crystal & symmetry & system & theory & remark & result & lab value \\
\hline
PtFe & Pm$\bar{3}$m, #221 & - & PBE & not the ground state & DOS within ~0.2 eV of E$_{F}$ 1.357 states/eV per atom; average electron speed at the Fermi level 3.181 10⁵ m/s; DOS spin polarization near E$_{F}$ -80.01 %; largest single-site spin moment (m$_{max}$) 3.041 μ_B & PtFe (chemically ordered): ordered moment = 2.8 μB (for Fe, neutron diffraction) \\
GaAlO$_{3}$ & Pm$\bar{3}$m, #221 & in the InAlO$_{3}$ lattice & PBE & - & DOS within ~0.2 eV of E$_{F}$ 0.470 states/eV per atom & - \\
Ag$_{3}$Mg$_{5}$ & Amm2, #38 & - & PBE & doubtful & DOS within ~0.2 eV of E$_{F}$ 0.277 states/eV per atom & - \\
AlB2-type NbB$_{2}$ & - & +2% strain along [0001], no Poisson relaxation & PBEsol & - & DOS within ~0.2 eV of E$_{F}$ 0.352 states/eV per atom; average electron speed at the Fermi level 8.129 10⁵ m/s; total energy per atom referenced to zero strain 5.224 meV per atom; uniaxial stress (+ tensile, − compressive) 8.949 GPa & - \\
Au3Zn & Pm-3m & - & WC & - & DOS within ~0.2 eV of E$_{F}$ 0.320 states/eV per atom; average electron speed at the Fermi level 9.836 10⁵ m/s & - \\
In2SSe2 & P-6m2 & - & PBE & doubtful & DOS within ~0.2 eV of E$_{F}$ 0.085 states/eV per atom & - \\
Ca$_{2}$PdO$_{2}$Cl$_{2}$ & I4/mmm, #139 & - & MS2 & doubtful & DOS within ~0.2 eV of E$_{F}$ 0.141 states/eV per atom & - \\
ZnPbBi$_{2}$ & P4/mmm, #123 & - & LDA & - & DOS within ~0.2 eV of E$_{F}$ 0.489 states/eV per atom; average electron speed at the Fermi level 10.36 10⁵ m/s & - \\